Simulation summary

GGA-PBEsol gives the (100) surface plane of ordered Cd0.2Hg0.8Se0.4Te0.6 (space group I-4m2) (4.5 Å film) a surface energy γ of 0.2 J m⁻².
r2SCAN+rVV10 gives the O_S defect in Ni5GeS2 (space group I4/mmm) (1 in 8) a unit-cell edge length a of 3.526 Å, a lattice parameter c of 17.05 Å and an average nearest-neighbor distance at the 4-coordinate dopant site of 1.948 Å.